Computed values

r2SCAN+rVV10 predicts that Gd(NO3)3 [No. 14] has an average Bader charge of Gd of 2.28 e, an average Bader charge of N of 0.90 e and an average Bader charge of O of -0.55 e.
r2SCAN+rVV10 shifted to the HSE06 gap predicts that Hg5At2 [C2/m] has a RI (long-wavelength limit) of 3.78, an ε_∞ of 14.3, a refractive index n (λ = 589 nm) of 4.37, a zero-frequency electronic birefringence Δn(0) of 0.862, a refractive-index anisotropy at 589 nm of 1.390 and an energy at which direct absorption first reaches 1 per micrometre of 1.12 eV.
r2SCAN meta-GGA gives Ag2RuO4 (silver ruthenium oxide) [No. 12] a principal EFG component V_zz at the Ag site of -10.6 ×10²¹ V/m², a quadrupole asymmetry parameter for silver of 0.33, a principal EFG component V_zz at the Ru site of 7.18 ×10²¹ V/m², a quadrupole asymmetry parameter for ruthenium of 0.82, a Ru NQCC (absolute value) of 79.9 MHz and a max. NQR freq. (Ru) of 21.8 MHz.
r2SCAN+U+rVV10 shifted to the HSE06 gap gives FeThCl6 (iron thorium chloride) [No. 15] a RI (long-wavelength limit) of 1.82, an ε_∞ of 3.31, a refractive index n (λ = 589 nm) of 1.86, a zero-frequency electronic birefringence Δn(0) of 0.049, a refractive-index anisotropy at 589 nm of 0.055 and an Abbe number (ν_d) of 32.